At the WC level, a thin (001)-oriented layer of CdIn₂ (about 8 Å thick ({111} on the underlying cubic axes)) shows a theoretical band gap of 0.00 eV.
At the DFT (PBEsol) level, the (10-10) surface of SrMg2FeH8 (space group P-3m1) (11.7 Å film) (remark: doubtful) shows a theoretical band gap of 1.54 eV.
At the HSE06@PBE level, the (010) surface of monoclinic Al₃PAs₂ (space group Cc) (11.9 Å film) shows a theoretical band gap of 1.68 eV.
According to HSE06@PBE, a 2D slab of rhombohedral InSbSTe₂ (space group R3m) (3 layers) has a theoretical band gap of 0.82 eV.